| crystal | space group | functional | result |
|---|---|---|---|
| rhombohedral Y8SnBi3Te4 | No. 166 | r2SCAN+rVV10 | mean atoms-in-molecules (AIM) charge on Y 1.68 e; mean atoms-in-molecules (AIM) charge on Sn -2.06 e; mean atoms-in-molecules (AIM) charge on Bi -1.78 e; mean atoms-in-molecules (AIM) charge on Te -1.52 e |
| hexagonal TlAgSO4 | No. 173 | r2SCAN meta-GGA | effective mass of electrons 0.97 m₀ |